{"compound": "AlZnAgTe3", "space_group": "Cm, #8", "method": "hybrid DFT (HSE06)", "calculated Eg (direct) [eV]": 1.61, "bandgap calculated with spin–orbit coupling (SOC) [eV]": 1.47}
{"compound": "YInTe2", "space_group": "R-3m", "method": "hybrid DFT (HSE06)", "calculated Eg (direct) [eV]": 1.37, "bandgap calculated with spin–orbit coupling (SOC) [eV]": 0.34}
{"compound": "Sc2Cr3O12", "space_group": "P-1", "method": "hybrid DFT (HSE06)", "calculated Eg (direct) [eV]": 3.83}
{"compound": "ScNi4Mg12CuO18", "space_group": "P4/nmm, #129", "method": "r2SCAN+U", "calculated Eg (direct) [eV]": 0.76}
{"compound": "ThI2Br2", "space_group": "C2/m, #12", "method": "hybrid DFT (HSE06)", "calculated Eg (direct) [eV]": 3.89, "bandgap calculated with spin–orbit coupling (SOC) [eV]": 3.60}
{"compound": "magnesium pyroarsenate", "space_group": "C2, #5", "method": "DFT (r2SCAN)", "calculated Eg (direct) [eV]": 4.30}
{"compound": "VCuCs2S4", "space_group": "Fddd, #70", "method": "hybrid DFT (HSE06)", "calculated Eg (direct) [eV]": 2.63, "bandgap calculated with spin–orbit coupling (SOC) [eV]": 2.29}
{"compound": "LiSrAlF6", "space_group": "P-31c", "experimental value": "optical gap 10.4 eV (optical absorption edge)", "method": "hybrid DFT (HSE06)", "calculated Eg (direct) [eV]": 9.79}
{"compound": "AlOsFeV", "space_group": "F-43m, #216", "method": "hybrid DFT (HSE06)", "calculated Eg (direct) [eV]": 1.24, "bandgap calculated with spin–orbit coupling (SOC) [eV]": 0.70}
{"compound": "Sn2HfO4", "space_group": "P42/mbc, #135", "method": "hybrid DFT (HSE06)", "calculated Eg (direct) [eV]": 2.71, "bandgap calculated with spin–orbit coupling (SOC) [eV]": 2.70, "theoretical density [g/cm^3]": 6.57, "formation energy with respect to competing phases [meV per atom]": 76}
{"compound": "Au2ZnSiS4", "space_group": "P-42c, #112", "method": "hybrid DFT (HSE06)", "calculated Eg (direct) [eV]": 3.79}
{"compound": "Ba10Ge2O11", "space_group": "R-3m, #166", "method": "r2SCAN+rVV10", "calculated Eg (direct) [eV]": 0.50}